First-principles data

Crystal & Space group & Case & Method & Remark & Result \\
\hline
cubic Rh (rhodium metal) & No. 225 & interstitial O atom, ground-state site, O–Rh coordination number 4, oxygen uptake from H2O with H2 evolution & r²SCAN & this method missed its lab check on heats of solution & heat of solution without zero-point correction 3.53 eV; ZPE-corrected solution energy 3.33 eV \\
cubic intermetallic RuTi & No. 221 & W dopant on a Ru site & RPBE on r²SCAN geometries & not checked against measurements & W impurity formation energy, referenced to bulk W and bulk Ru 1.37 eV \\